Calculated properties

Within DFT-PBEsol, a (100) slab of Zr3Se (No. 82) (11.0 Å thin film) is found to have a WF of 3.4 eV. Neutral antisite arsenic on the phosphorus sublattice in Sc2PAs (No. 123) (32 atoms/cell) was studied in v2-sregTM, where its mean density of states in a window of roughly ±0.4 eV centred on EF equals 0.127 states/eV per atom.